First-principles data

a shorted capacitor of polar (Pca21) Hf0.5Zr0.5O2 (001) between W(110) electrodes, 8 cation planes thick, ordered alloy, bcc W strained to fit the film, abrupt single-domain model, polarization counted from cubic fluorite, polarized from bottom to top, with one added O atom between cation planes 4 and 5 from the bottom, one per 79 Å², neutral cell by r²SCAN+rVV10 (remark: not checked against measurements) => uncorrected formation energy of the extra O referenced to O<sub>2</sub> at 0 K 1.35 eV, ΔN<sub>e</sub> (Bader, defect to bottom electrode's own atoms) -0.03, defect-induced Bader electron gain of the top electrode's own atoms -0.03, Bader charge of the added O -0.73 e